First-principles data

Calculations on HfO2 (C2/m) with HSE06 yield a theoretical bandgap of 6.59 eV. Experiment gives HfO2 (phase not stated) a band gap of 6.0 eV (gate dielectric). With r2SCAN, we obtain for TaZn2Cu3O6 (C2/m) a mean atomic volume of 12.0 Å3/atom. Calculations on BaTiN2 (P21/c) with r2SCAN yield a modulus of rigidity of 26 GPa and a modulus of elasticity in tension of 69 GPa. Calculations on the (001) surface of BaBeSiO2F4 (P21) with r2SCAN yield an E_surf of 0.04 J/m^2. With HSE06, we obtain for TiZnCu2S4 (I-4) a theoretical Eg (direct) of 2.21 eV, a volumetric mass density of 3.97 g/cm³ and a signed distance to the hull of all other phases (positive above) of 52 meV per atom. Calculations on Al2CaS4 (I422) with r2SCAN yield an incompressibility of 44 GPa. Calculations on InAlB2O6 (C2) with DD-r2SCANH with spin-orbit coupling yield a theoretical bandgap of 5.99 eV. With r2SCANh, we obtain for Nb16ZnBa7O48 (Pm) a volumetric mass density of 5.50 g/cm³ and a signed distance to the hull of all other phases (positive above) of 27 meV per atom. Calculations on the Cu2SrO4(100) surface (Pbcm) (slab: large) with the study of adsorption in HSE06+D4 (starting from r2SCAN's structures) (remark: at this coverage) yield an OH adsorption energy (HSE06+D4) of 2.14 eV. Calculations on BeCdTe2 (P-4m2) with r2SCAN yield an incompressibility of 49 GPa. Calculations on Be4BPS4 (Pmn21) with HSE06 yield a theoretical bandgap of 2.97 eV. With r2SCAN, we obtain for CuPt3O4 (Pm-3n) a formation energy per atom of -0.44 eV per atom.